Simulation summary

crystal, symmetry, case, functional, remark, binding energy Eb for (Al_Zr-Ta_Hf)[5-] from Al_Zr[1-] + Ta_Hf[4-] (energy released on pairing) [eV]
ordered Hf₀.₅Zr₀.₅O₂, Pc, "tantalum-for-hafnium substitution adjacent to an aluminum-for-zirconium substitution, long-range-ordered alloy", r2SCAN meta-GGA, some electrons of Al_Zr–Ta_Hf(-5) may be the host's own; Al_Zr–Ta_Hf(-5) may not be converged; some electrons of Ta_Hf(-4) may be the host's own, -0.23